With the study of adsorption in BEEF-vdW (on RPBE's structures), we obtain for the (1 1 2) surface of Ni<sub>6</sub>SiAs (P4/mmm, No. 123) (slab: large) a BEEF-vdW error estimate for E<sub>ads</sub>(H) of 0.09 eV. Calculations on the (0001) surface of Ta<sub>7</sub>Co<sub>6</sub> (R-3m, No. 166) with the study of adsorption in BEEF-vdW (on RPBE's structures) yield a BEEF-vdW error estimate for E<sub>ads</sub>(H) of 0.05 eV. Calculations on the (0 1 0) surface of HfTi<sub>2</sub>Ge (Cmcm, No. 63) with the study of adsorption in BEEF-vdW (on RPBE's structures) yield a BEEF-vdW error estimate for E<sub>ads</sub>(H) of 0.15 eV. Calculations on the (0 0 1) surface of CsNi<sub>2</sub>As<sub>2</sub> (C2/m, No. 12) with the study of adsorption in BEEF-vdW (on RPBE's structures) yield a BEEF-vdW error estimate for E<sub>ads</sub>(H) of 0.09 eV, a BEEF-vdW error estimate for E<sub>ads</sub>(S) of 0.16 eV and a σ<sub>BEEF</sub>-vdW(ΔE<sub>ads</sub>(H) − ΔE<sub>ads</sub>(S)) of 0.20 eV. Calculations on the (0001) surface of Ni4Ta2O9 (P-3c1) with the study of adsorption in BEEF-vdW (on RPBE's structures) yield a BEEF-vdW error estimate for E<sub>ads</sub>(H) of 0.14 eV, a BEEF-vdW error estimate for E<sub>ads</sub>(O) of 0.33 eV and a σ<sub>BEEF</sub>-vdW(ΔE<sub>ads</sub>(H) − ΔE<sub>ads</sub>(O)) of 0.43 eV. With the study of adsorption in BEEF-vdW (on RPBE's structures), we obtain for the (1 1 6) surface of Pt<sub>7</sub>InGe<sub>2</sub> (I4/mmm, No. 139) a BEEF-vdW error estimate for E<sub>ads</sub>(H) of 0.09 eV, a BEEF-vdW uncertainty in the adsorption energy of OOH of 0.32 eV and a σ<sub>BEEF</sub>-vdW(ΔE<sub>ads</sub>(H) − ΔE<sub>ads</sub>(OOH)) of 0.30 eV. With the study of adsorption in BEEF-vdW (on RPBE's structures), we obtain for the (10-10) surface of La<sub>7</sub>Ni<sub>3</sub> (P6<sub>3</sub>mc, No. 186) a BEEF-vdW error estimate for E<sub>ads</sub>(H) of 0.11 eV, a BEEF-vdW uncertainty in the adsorption energy of CO of 0.39 eV and a σ<sub>BEEF</sub>-vdW(ΔE<sub>ads</sub>(H) − ΔE<sub>ads</sub>(CO)) of 0.29 eV. Calculations on the (10-10) surface of Au2CdBi (P-6m2) with the study of adsorption in BEEF-vdW (on RPBE's structures) yield a BEEF-vdW error estimate for E<sub>ads</sub>(H) of 0.10 eV, a BEEF-vdW uncertainty in the adsorption energy of CO of 0.07 eV and a σ<sub>BEEF</sub>-vdW(ΔE<sub>ads</sub>(H) − ΔE<sub>ads</sub>(CO)) of 0.08 eV. With the study of adsorption in BEEF-vdW (on RPBE's structures), we obtain for the (1 1 0) surface of GdCu<sub>3</sub>Al<sub>2</sub> (Cmmm, No. 65) a BEEF-vdW error estimate for E<sub>ads</sub>(H) of 0.11 eV, a BEEF-vdW uncertainty in the adsorption energy of CO of 0.46 eV and a σ<sub>BEEF</sub>-vdW(ΔE<sub>ads</sub>(H) − ΔE<sub>ads</sub>(CO)) of 0.39 eV. Calculations on the (2 0 -1) surface of Hf<sub>3</sub>NiSi<sub>3</sub> (C2/m, No. 12) (slab: large) with the study of adsorption in BEEF-vdW (on RPBE's structures) yield a BEEF-vdW error estimate for E<sub>ads</sub>(H) of 0.11 eV.